GGA-PBEsol predicts that PbCdTe$_{2}$ (space group R3m) has a lowest zone-center optical phonon frequency (negative if imaginary) of 13.95 cm⁻¹.
SevenNet-l3i5+D3(BJ) (machine-learned potential) predicts that Ag$_{4}$SeF$_{2}$ (space group I4/mmm) has a volume per atom of 21.2 Å3/atom.